Ba₇Ca₂ (No. 162)
functional: r2SCAN
compression modulus: 9 GPa

Li₂NiGe₃O₈ (No. 212)
functional: r²SCAN+U
calculated smallest valence-to-conduction band separation at the same k-point: 3.77 eV

Ni₃Pt₂ (No. 6)
functional: r2SCAN
plasma frequency ω_p: 5.24 eV
v_F,rms: 4.44 ×10⁵ m/s
product of resistivity and mean free path: 9.94 ×10⁻¹⁶ Ω m²
ω_p,min: 4.41 eV
maximum Drude plasma frequency: 6.31 eV
ρλ product along the best axis: 6.49 ×10⁻¹⁶ Ω m²

PbHg₂S₂I₂ (No. 127)
functional: r²SCAN+rVV10
energy above hull (E_hull): 0.0 meV/atom
atomisation energy per atom: 2.40 eV per atom
density: 7.25 g cm⁻³
formation energy with SOC: -0.415 eV per atom
measured: PbHg2S2I2 (tetragonal): density = 7.349 g/cm³ (X-ray density)